Simulation summary

| Crystal | Symmetry | Case | Method | Remark | Result |
|---|---|---|---|---|---|
| Hf2InC | R3m | (11-20) surface, 6.6 Å film | r2SCAN+SOC | doubtful: it includes the strain energy of another functional's geometry | surface energy 2.22 J/m2 |
| Ca2CuFeO3Se | P4/nmm | - | hybrid DFT (HSE06) | - | net moment 0.62 μB/atom |
| MgV$_{2}$O$_{2}$F$_{8}$ | C2/m, monoclinic | - | rVV10 | - | bulk modulus 24 GPa |
| neptunium(III) iodide(0001) | P6$_{3}$/m, hexagonal | 9.1-Å-thick slab | DFT (r2SCAN) | not the ground state | largest spin moment on one atom 3.901 μB |
| Mg$_{2}$YSnN | P4/mmm, tetragonal | Vac$_{Y}^{0}$, 30 atoms per supercell, pure elements as reference | hybrid DFT (HSE06) | doubtful: it includes the strain energy of another functional's geometry | defect formation energy 5.01 eV |
| CsH$_{5}$P$_{2}$O$_{8}$ | P-1, triclinic | Vac$_{O}^{0}$ (site 8 of 8), calculated in a cell of 32 atoms | vdW-DF-cx | - | computed widest gap near the Fermi level 6.062 eV; computed gap between filled and empty levels 6.062 eV |
| Cu7Zn2Ga2 | Imm2 | - | MACE-MPA-0 (machine-learned potential) | - | lowest optical phonon at the zone centre (negative if imaginary) 12.73 cm⁻¹ |
| lanthanum gallium aluminum silicide (La₂GaAlSi₄) | Amm2 | - | optB88-vdW | - | density of states within about 0.4 eV of the Fermi level 0.435 states/eV per atom |
| Al4 As6 Ga1 In1 | Cm, #8 | - | DFT-LDA | - | computed widest gap near the Fermi level 0.911 eV; computed gap between filled and empty levels 0.911 eV |
| V$_{3}$Ru$_{4}$Ni(100) | I4/mmm, tetragonal | 6.3-Å-thick slab | DFT (r2SCAN) | - | work function 4.89 eV |
| lithium platinate(010) | C2/m, monoclinic | 13.5-Å-thick slab | DFT (PBEsol) | - | surface energy 2.78 J/m2 |
| nickel(II) metavanadate(001) | C2/c, monoclinic | 8.0-Å-thick slab | mBEEF | doubtful: it includes the strain energy of another functional's geometry | surface energy 0.83 J/m2 |
| MgRu$_{2}$Sn$_{2}$ | P4/mbm, tetragonal | Sn$_{i}^{0}$, 30 atoms per supercell, pure elements as reference | DFT (r2SCAN) | - | defect formation energy 3.78 eV |
| WMo$_{3}$Cu$_{2}$Al$_{10}$ | Cmmm, orthorhombic | Vac$_{Al}^{0}$ (next to 6 Al, 2 Cu, 3 Mo and 1 W), 32 atoms per supercell, pure elements as reference | hybrid DFT (HSE06) | doubtful: it includes the strain energy of another functional's geometry | defect formation energy 3.63 eV |
| Au$_{4}$In$_{10}$Bi | P-1, triclinic | Bi$_{Au}^{0}$ (site 2 of 2), 30 atoms per supercell, pure elements as reference | DFT-LDA | doubtful: it includes the strain energy of another functional's geometry | defect formation energy 1.00 eV |
| TiRhCoZn(110) | F-43m, cubic | 8.3-Å-thick slab | DFT (r2SCAN) | - | work function 4.53 eV |